| Compound | Space group | Functional | Remark | Result | experimental value |
|---|---|---|---|---|---|
| tetragonal La8Ge5I | I-4 | r2SCAN | - | bulk modulus 51 GPa | - |
| film of Pm-3m KZnF3(110) on Cmc2_1 ZrGeTe4(010) | - | r2SCAN+rVV10 with HSE06 band edges | - | valence offset (film less substrate) -4.18 eV; conduction offset (film less substrate) 1.56 eV | - |
| monolayer SnO on Sb(01-12) | - | r2SCAN+rVV10 with HSE06 band edges | this method failed a lab check: a barrier's change between two contacts, against spectra | electron barrier 1.88 eV; hole barrier 2.11 eV | - |
| I-42m Cu2WS4(001) deposited on Pm-3m SrTiO3(100) | - | r2SCAN+rVV10 | - | work of separation 0.458 J/m²; shortest distance across 2.82 Å; interface dipole -0.824 eV | - |
| I4/mmm TiAl3(101) on P42/mnm SnO2(101) | - | r2SCAN+rVV10 | this method failed a lab check: work of separation | work of separation 3.99 J/m² | - |
| TiN | - | r2SCAN | - | shear modulus 202 GPa; Young's modulus 495 GPa | shear modulus = 210 GPa (polycrystal, 298 K), Young's modulus = 450 GPa (298 K) |
| amorphous Nb0.7Ge0.3O2.35 on 4H-SiC | - | dielectric-dependent PBE0 | a learned potential made the glass | theoretical insulator gap 5.84 eV | - |
| P2/c GdTaO4(001) deposited on Pnnm OsAs2(010) | - | r2SCAN+rVV10 | - | work of separation 0.534 J/m²; shortest distance across 2.20 Å; interface dipole -0.465 eV | - |